First-principles data

(-111) Li4MoO5 surface (P-1, No. 2); r2SCAN; surface energy: 0.6 J/m2
Mn2MoO5 (I41/amd), (001) surface; r2SCAN+U (remark: may be polar); surface energy: 1.1 J/m2
KSiC11NF6 (Pm), (010) surface, another cut; r2SCAN+rVV10 (remark: may be polar); surface energy: 0.6 J/m2
(013) TiMnSi surface (Pnma, No. 62); r2SCAN; surface energy: 2.2 J/m2
(001) ZnThO3 surface (Pnma, No. 62); r2SCAN; surface energy: 1.2 J/m2
(116) Ga2SnTe surface (I-42d, No. 122); r2SCAN+rVV10; surface energy: 0.7 J/m2
TiO2-II (Pbcn), (121) surface; r2SCAN; surface energy: 1.2 J/m2; vs experiment: TiO2 (rutile, P42/mnm): mean surface energy = 2.2 J/m² (anhydrous surface)
(021) ScRe2CoB3 surface (Cmcm, No. 63); r2SCAN; surface energy: 2.7 J/m2
(11-20) Nb2Mn3Si surface (P63/mmc, No. 194); r2SCAN; surface energy: 2.2 J/m2
(111) MoMn surface (Pm-3m, No. 221); r2SCAN; surface energy: 2.5 J/m2
(10-10) Li5SbSe surface (P63/mmc, No. 194); r2SCAN; surface energy: 0.3 J/m2
(021) ScNb3Mn4Be4 surface (Pmm2, No. 25); r2SCAN; surface energy: 2.3 J/m2